{"formula": "AgAlCl₃Br", "sg": "P1", "xc": "LDA", "transverse wave speed c_T in a polycrystalline solid [km/s]": 1.224, "elastic Debye temperature θ_D [K]": 139.0}
{"formula": "YTi2Al9", "sg": "P-3m1", "xc": "LDA", "formation energy [eV atom⁻¹]": -0.40}
{"formula": "ZnAu₂SiS₄", "sg": "Pmn2₁", "xc": "LDA+U", "theoretical band gap [eV]": 1.36}
{"formula": "AgGa₂S₃I", "sg": "Cm", "xc": "TASK", "remark": "doubtful", "direction-averaged hole mass m_h (harmonic mean) [m0]": 1.193}